2H-S2W in P63/mmc, #194 by HSE06+D3(BJ) -> calculated largest energy gap near the Fermi level 1.560 eV, calculated occupied-unoccupied gap 1.560 eV; vs lab value: band gap = 1.35 eV (indirect)
Ni5Pd2Pt in Pmm2, #25, Pd_Pt^{0} defect, 32 atoms per supercell, pure elements as reference by PBEsol -> E_form 0.3 eV
Ga3Ir2Ti3 in P-62m, #189, Ga_Ti^{0} defect, simulation box of 24 atoms by PBEsol -> N(E) within ~0.4 eV of E_F 0.516 states/eV per atom
AgAuCs2Te2 in P-6m2, #187, (11-20) face, slab thickness = 4.7 Å by r2SCAN -> specific surface energy 0.2 J m⁻²
AgAu4Mg2Zn in P4/mmm, #123, Cu_Mg defect (14-fold site), 1 of 8 replaced by r²SCAN+SOC -> N(E) within ~0.4 eV of E_F 0.275 states/eV per atom
AlGa2Ta in I4/mmm, #139 by PBEsol -> formation energy -0.2 eV/atom
Mg2BrI3 in Pm, sheet, 1 layer by HSEsol -> ionization energy 7.0 eV
WPt12 in Im-3, (001) surface, 11.1 Å film by BLYP (remark: doubtful: it includes the strain energy of another functional's geometry) -> specific surface energy 1.2 J m⁻²
IrMnRhTa in I-4m2, #119, Ir_Ta^{0} defect, 32 atoms per supercell, pure elements as reference by HSE06 (remark: doubtful: it includes the strain energy of another functional's geometry) -> E_form 0.5 eV
BGaRu2 in C2/c, #15, Pt_Ru defect, 1 of 12 replaced by r²SCAN+SOC (remark: doubtful: it includes the strain energy of another functional's geometry) -> substitution energy 0.3 eV
YbNi4P2 in P42/mnm, (001) surface, 3.5 Å film by r2SCAN (remark: doubtful) -> N(E) within ~0.2 eV of E_F 1.725 states/eV per atom
AsGaInN in Pmc21, #26 by PBEsol+D3(BJ) -> calculated occupied-unoccupied gap 0.000 eV
PdSr2 in I4/mcm, #140, (101) face, slab thickness = 7.6 Å by PBEsol (remark: doubtful: the cell's symmetry or starting geometry may have kept it from a lower structure) -> work function 2.7 eV
Fe5MnPdPt in Amm2, #38, Au_Pd defect, 1 of 4 replaced by r2SCAN -> cell parameter a 3.060 Å, unit cell dimension b 8.391 Å, c-axis length 8.303 Å, average distance from the dopant site to its 14 nearest neighbors 2.776 Å, ΔV_atom/V_atom 0.609 %
V7Ni6 in R-3m, Hf substituting for V (6-fold site), 1 in 28 by PBEsol -> N(E) within ~0.4 eV of E_F 1.235 states/eV per atom
C6Mn23 in Fm-3m, #225, Co_Mn defect (3-fold site), 1 of 23 replaced by r2SCAN (remark: doubtful) -> N(E) within ~0.4 eV of E_F 0.702 states/eV per atom, spin polarisation near the Fermi level 0.99 %, total magnetization of the cell 23.84 μ_B, highest spin magnetic moment among all atomic sites 3.623 μ_B